Simulation summary

compound	symmetry	system	theory	result
Zn12Ge5O21(SO3)	P1	(1-10) surface	r²SCAN	E_surf 0.90 J m-2
Ni7Ge4	Imm2	-	r²SCAN	ΔEf -0.24 eV atom⁻¹